Calculated properties

MgBeSnPbAs4 (I-4) by hybrid DFT (HSE06) => orientationally averaged effective hole mass (harmonic average) 0.153 m₀, enthalpy of mixing ΔH_mix from the I-4 end members MgBeSn2As4 and MgBePb2As4 5.738 meV per atom
monoclinic As2O3 (arsenic(III) oxide) (C2), atomically thin sheet, thickness of 2 layers by BEEF-vdW => orientationally averaged effective hole mass (harmonic average) 1.162 m₀
BaSrAs4F16 (C2/m) by r²SCAN+D3(BJ) => orientationally averaged effective hole mass (harmonic average) 4.668 m₀
tetragonal BPSe4 (I-4) by TM => orientationally averaged effective hole mass (harmonic average) 0.414 m₀
Li2MgTiO4 (I-4m2) by SOGGA (remark: doubtful) => orientationally averaged effective hole mass (harmonic average) 1.451 m₀
orthorhombic KCa2BiO5 (Immm) by r²SCAN+D4 (remark: doubtful) => orientationally averaged effective hole mass (harmonic average) 2.233 m₀
MoSeTe (P63mc) by DFT-LDA => orientationally averaged effective hole mass (harmonic average) 1.175 m₀
MgCdZn2O4 (I-4m2) by r²SCAN+D3(BJ) (remark: doubtful) => orientationally averaged effective hole mass (harmonic average) 0.687 m₀
TeAsCl (P3m1) by LDA+SOC => orientationally averaged effective hole mass (harmonic average) 0.516 m₀
Mg2Al2Se3Te2 (P-3m1), sheet, 1 layer by r²SCAN+D4 => orientationally averaged effective hole mass (harmonic average) 0.562 m₀
monoclinic ScBi2SbTe6 (Pm), atomically thin sheet, 1L by rVV10 => orientationally averaged effective hole mass (harmonic average) 0.652 m₀
Bi5Sb3O14 (P-1) by TPSS (remark: doubtful) => orientationally averaged effective hole mass (harmonic average) 2.138 m₀
As2S2O (C2) by rev-vdW-DF2 (remark: doubtful) => orientationally averaged effective hole mass (harmonic average) 1.481 m₀
rhombohedral KLaSSe (R3m) by DFT-LDA => orientationally averaged effective hole mass (harmonic average) 0.712 m₀
Cd3HgSe2S2 (Amm2) by DFT (r2SCAN) => orientationally averaged effective hole mass (harmonic average) 0.203 m₀, Hill shear modulus 15.40 GPa, Young's modulus E in the Hill approximation 42.32 GPa, enthalpy of mixing ΔH_mix from the Amm2 end members Cd3HgS4 and Cd3HgSe4 5.597 meV per atom, ν (Hill average) 0.373, longitudinal acoustic velocity (polycrystalline average) 3.635 km/s
Cs2PbCl6 (P-3m1) by DFT (PBEsol) (remark: doubtful) => orientationally averaged effective hole mass (harmonic average) 2.263 m₀
rhombohedral ordered PbS0.2Te0.8 (R-3m) by DFT (PBEsol) => orientationally averaged effective hole mass (harmonic average) 0.109 m₀, Hill shear modulus 27.59 GPa, Young's modulus E in the Hill approximation 69.32 GPa, elastic modulus C11 82.75 GPa, elastic modulus C12 23.23 GPa
monoclinic NbNO (C2/m) by DFT (PBEsol) => orientationally averaged effective hole mass (harmonic average) 1.793 m₀
monoclinic LiCdInSe3 (Cm) by DFT (r2SCAN) (remark: doubtful) => orientationally averaged effective hole mass (harmonic average) 0.463 m₀
rhombohedral Sr2CaAsPO8 (R3m) by DFT (r2SCAN) => orientationally averaged effective hole mass (harmonic average) 2.694 m₀
trigonal Li2HfBr6 (P-31m) by r²SCAN+rVV10 (remark: doubtful) => orientationally averaged effective hole mass (harmonic average) 1.375 m₀
rhombohedral CaYAsS (R3m) by hybrid DFT (HSE06) => orientationally averaged effective hole mass (harmonic average) 0.382 m₀, Hill shear modulus 45.61 GPa, Young's modulus E in the Hill approximation 111.0 GPa, elastic modulus C11 127.1 GPa, elastic modulus C12 34.35 GPa, elastic modulus C13 37.92 GPa
wolframite-type gallium niobate by OFR2 (remark: doubtful) => orientationally averaged effective hole mass (harmonic average) 2.117 m₀
Ge4Sn2STe5 (Cm) by hybrid DFT (HSE06) (remark: doubtful: the cells may differ in a second way, such as a distortion that only some of them made, so their differences needn't come from the stated change) => orientationally averaged effective hole mass (harmonic average) 0.691 m₀